## an extra Mo atom in hydrogenated amorphous silicon nitride (SiN:H) with 20% H, charge +1, mean over cells' lowest sites
r2SCAN results
remark: the glass is a bond-switching model
Bader charge of Mo: 1.54 e
net spin moment: 3 μB

## bare Mo(110) surface, surface Mo atom (bonded to 10 Mo, and to F of the adsorbate; level with the adsorbate-free surface's top heavy atom; one of 7 alike) beside reacted SF6 (split into S (on Mo) and 6 × F (on Mo)), coverage 0.89 × 10¹⁴ cm⁻²
r2SCAN on r2SCAN+rVV10 geometries results
remark: other products may be lower
Bader charge of Mo (ground state): 0.27 e
Bader charge of Mo (with the core hole, counting its charge): -0.16 e
range of the initial-state Mo 3d5/2 shifts over the like atoms (highest less lowest): 0.07 eV

## non-crystalline HfO2 carrying 6.7 OH per nm² of surface, Mo atom (bonded to O and 4 Cl, and to O of the surface) of intact adsorbed MoOCl4, coverage 0.84 × 10¹⁴ cm⁻²
r2SCAN on r2SCAN+rVV10 geometries results
remark: one small patch, and a learned potential made the glass; at best metastable, as a reacted form is lower; a bond of the surface opens
Bader charge of Mo (ground state): 2.49 e

## (101) face of alpha-cristobalite SiO2 carrying 4.9 hydroxyls per square nanometre as single silanols, Mo atom (in Cl3HMo; bonded to H and 3 Cl, and to O of the surface) of the adsorbed product of the step O-MoCl4* + AlHMe2 → O-MoHCl3* + AlMe2Cl (earlier: MoCl5 binds at O-H and loses Cl as HCl), coverage 0.61 × 10¹⁴ cm⁻²
r2SCAN on r2SCAN+rVV10 geometries results
remark: the product may have lower forms; less sure, as electrons probably drifted into a level that the hole pulls down
Bader charge of Mo (with the core hole, counting its charge): 1.71 e
local spin moment of Mo (with the core hole): 0.76 μB
adsorbate's gain of Bader electrons with the core hole (which overstates the charge transfer): 0.36

## Mo on W's site in amorphous W36Si14N50, mean over sites
r2SCAN results
remark: a learned potential made the glass
Bader charge of Mo: 1.04 e
Bader volume of Mo: 14.2 Å³
magnetic moment of Mo: 0.1 μB
distance from Mo to its nearest atom: 2.04 Å

## bare, unpassivated (110) GaAs, Mo atom (in ClMoO2; bonded to 2 O and Cl, and to As of the surface) of the adsorbed product of the step MoO2Cl2 → MoO2Cl* + Cl*, coverage 0.74 × 10¹⁴ cm⁻²
r2SCAN on r2SCAN+rVV10 geometries results
remark: the product may have lower forms; less sure, as electrons probably drifted into a level that the hole pulls down
Bader charge of Mo (with the core hole, counting its charge): 1.67 e
adsorbate's gain of Bader electrons with the core hole (which overstates the charge transfer): 0.98